Computed values

crystal	space group	functional	lattice constant a [Å]	lattice constant c [Å]	density [g/cm³]	mean distance to the nearest neighbour [Å]	longest distance from Fe to its first shell of neighbours [Å]
Al2Fe7	P-3m1	DFT (PBEsol)	4.009	7.331	7.241	2.393	2.844